## Sr5MgN2Sb2 (space group I4/mmm, #139)
DFT-r2SCAN results
directional harmonic mean hole mass ⟨1/mh*⟩⁻¹: 0.200 mₑ

## YAlO3 (space group R-3)
DFT-r2SCAN results
remark: doubtful
directional harmonic mean hole mass ⟨1/mh*⟩⁻¹: 1.707 mₑ

## BeCd4Se2Te3 (space group Cm)
DFT-PBEsol results
directional harmonic mean hole mass ⟨1/mh*⟩⁻¹: 0.200 mₑ

## C2ZnN2S2 (space group P2_1/c, #14)
DFT (LDA) results
remark: doubtful
directional harmonic mean hole mass ⟨1/mh*⟩⁻¹: 3.166 mₑ

## PbGe2F6 (space group C2/m, #12)
DFT (LDA) results
directional harmonic mean hole mass ⟨1/mh*⟩⁻¹: 1.308 mₑ

## Tl2LiAgThO4 (space group Cm, #8)
DFT (LDA) results
remark: doubtful
directional harmonic mean hole mass ⟨1/mh*⟩⁻¹: 1.101 mₑ

## Cu2AlGaSe2Te2 (space group C2, #5)
SCAN+rVV10 results
directional harmonic mean hole mass ⟨1/mh*⟩⁻¹: 0.227 mₑ
energy relative to the composition-weighted average of CuAlSeTe and CuGaSeTe in their I212121 forms: 0.696 meV atom⁻¹

## Cd2GeSiP4 (space group I-4, #82)
DFT-r2SCAN results
directional harmonic mean hole mass ⟨1/mh*⟩⁻¹: 0.268 mₑ